I2 adspecies on the Si termination of NbSi₂(10-12) by optB88-vdW//rev-vdW-DF2 (remark: the same calculation in rev-vdW-DF2 missed its lab check; some starts fell apart, so it may be short-lived) => energy of adsorption (negative = exothermic) -0.76 eV, formation energy with HI(g) and H₂(g) as reference states -0.81 eV
gas-phase DEA reaction IrOCl₄ + e⁻ → IrOCl₃ + Cl⁻ by ωB97M-V//ωB97X-D3(BJ) (remark: not checked against measurements) => thermodynamic energy threshold E_thr at 0 K -2.28 eV
clean C54-TiSi₂(001) surface, (ethylcyclopentadienyl)(pyrrolyl)ruthenium adsorbed, cell footprint 1.57 nm², gas pressure set to 10 Pa by transition-state theory on r²SCAN+rVV10 (remark: not checked against measurements; the adsorbed molecule has a nearly broken bond; the slab has a lower form) => log10 of the equilibrium site occupancy (fraction of sites) by the intact molecule at 250 °C, neglecting reactions 0.0
SiH3(NEt2) adsorbed on bare Ir(111), coverage 0.98 per nm², reacted: split into SiC4H10N (on Ir) and 3 × H (on Ir), 3 Si-H bonds opened by vdW-DF2 (remark: the same calculation in r2SCAN+rVV10 missed its lab check) => E_ads for reactive adsorption from the gas phase (negative if exothermic) -2.33 eV
ZrO₂ (polar orthorhombic Pca2₁) doped with Ga on 12.5% of the cation sublattice and charge-balanced by vacancies on 3.12% of O sites, (111) film, +2% epitaxial strain, one Zr₂₈Ga₄O₆₂ SQS supercell by r2SCAN meta-GGA (remark: not checked against measurements; the polar phase is strongly distorted) => mean static relative permittivity at constant strain 29.6, κ along the surface normal of the film (static, fixed strain) 28.5, orientationally averaged ε∞ 4.82, static dielectric constant for E ∥ a (long axis), clamped cell 20.4, clamped static relative permittivity along b 31.7, static dielectric tensor component ε33 at fixed strain, with 3 along the polar axis c 36.7
T-phase (P42/nmc) HfO₂ (110) film with 6 layers of metal ions and vacuum on both sides, Miller indices referred to a 3.6 × 3.6 × 5.2 Å cell, 1 NH₃ adsorbed per 26 Å² surface cell on each side by LDA on r²SCAN+rVV10 geometries (remark: not checked against measurements; the film left that phase as it relaxed, and what it became depends on the search; sensitive to the arrangement of H) => absolute difference in E_vac between the top and bottom surfaces 0.00 eV
fluorinated monoclinic ZrO2(-111), with 18.0 F per nm², ligand transfer F* + SiHCl(CH3)2 → Cl* + SiHF(CH3)2, which hands Cl to a top Zr atom (originally bonded to 5 F and 3 O), 1.33 nm² cell by r²SCAN+rVV10 (remark: the starting site has a lower form; the surface is metastable, as it has a lower form) => Cl-Zr separation at the saddle point (bond formed in the reaction) 2.67 Å, Si-F separation at the saddle point (bond formed in the reaction) 2.04 Å, Si-Cl separation at the saddle point (bond broken in the reaction) 2.61 Å, F-Zr separation at the saddle point (bond broken in the reaction) 2.36 Å, lower bound on the magnitude of the transition-state imaginary frequency 169 cm^-1
Ga₅Ca₃ [Cmcm], r²SCAN geometry, a < b < c setting by LAK + Boltzmann transport with a constant mean free path (remark: the same calculation in r2SCAN missed its lab check; so anisotropic that a polycrystal's value can lie far from the mean) => apparent carrier conc. n_Hall at 295 K (from magnitude of avg. RH) 1.35 ×10²² cm⁻³, Hall mobility per nanometre of carrier mean free path (T = 295 K) 1.43 cm² V⁻¹ s⁻¹
GaInZnO₄ [R3m], Ge_Zn by HSE06 + a hydrogenic model with r²SCAN's band mass (remark: the host's gap may be too narrow) => (+/2+) CTL above the VBM 2.93 eV, (+/2+) CTL below the CBM 0.11 eV, (0/+) CTL above the VBM 3.01 eV, (0/+) CTL below the CBM 0.03 eV
gaseous SnH(NMe2)⁺, doublet, cation of: (dimethylamido)hydridotin by ωB97X-D3(BJ) => net Hirshfeld charge on the Sn atom 0.67 e, Hirshfeld charge of the lone H atom attached to the central Sn atom -0.09 e, Hirshfeld charge of the dimethylamido group 0.42 e, net Hirshfeld spin population at the Sn site 0.04, Hirshfeld spin density on the terminal H of the central Sn atom 0.03, Hirshfeld spin population on the dimethylamido ligand 0.93
Al–Sb bond cleavage in Al(OH)₂(H₂O)-SbH₂ (a cluster model of AlSb) by HBr in aqueous solution, reactants plus 3 explicit H2O, preformed etchant complex conc. 1 M, incoming group attaches to the metal first by ωB97M-V/SMD//B3LYP-D4 (remark: this method missed its lab check; the change with temperature is unreliable; the metal has fewer neighbors than in many solids, so may react far more easily than its film; the metal may hold too few waters; ωB97M-V's barriers on metals are below measured ones) => ΔG‡ at 80 °C (maximum rise in G from the reactants or any prior minimum) 39.8 kJ/mol, log10(k_Eyring/s⁻¹) per bond at 80 °C with 1 mol/L pre-associated etchant 7.0
amorphous In-Ga-Zn-O (In:Ga:Zn = 1:1:2), O atom (neighbours Ga at 1.88 Å (which has 4 O), Zn at 2.06 Å (4 O), In at 2.11 Å (5 O); 2.51 Å from the defect) at an O vacancy holding two H (charge +1; as two H on metals; the missing O was bonded to 1 Ga and 2 Zn; nearest metals Ga at 1.9 Å, Zn at 2.0 Å, Zn at 2.2 Å, Zn at 3.2 Å and Ga at 3.3 Å) by HSE06 on r²SCAN geometries (remark: a learned potential made the glass; the structure isn't a minimum in HSE06; this form is never the stable one in HSE06) => integrated s spin density within the atom's PAW sphere 0.002 electrons, np↑ − np↓ within the atomic PAW sphere 0.069 electrons